{"compound": "monoclinic CsCrP2S7", "space_group": "C2", "method": "PBEsol", "ΔH_f [eV/atom]": -0.61}
{"compound": "TlAsP2S6", "space_group": "P21", "method": "r²SCAN", "remark": "doubtful: it includes the strain energy of another functional's geometry", "ΔH_f [eV/atom]": -0.32}